DFT results

## RuCo2NiSi8 (Cmmm), at 2.5 GPa
PBE results
average DOS within approximately ±0.4 eV of the Fermi level: 0.325 states/eV per atom

## alpha-Ta5Si3 (I4/mcm)
PBE results
average DOS within approximately ±0.4 eV of the Fermi level: 0.374 states/eV per atom

## Mn (Fmmm), at 15 GPa
PBE results
average DOS within approximately ±0.4 eV of the Fermi level: 1.693 states/eV per atom
max. atomic spin moment m_s: 1.086 Bohr magnetons
lab value: Mn (γ) at ambient pressure: ordered moment = 2.4 μB (for Mn, antiferromagnetic)

## Pt8GeSi7 (Pm), -2.25% biaxial strain in the (010) plane
rev-vdW-DF2 results
average DOS within approximately ±0.4 eV of the Fermi level: 0.243 states/eV per atom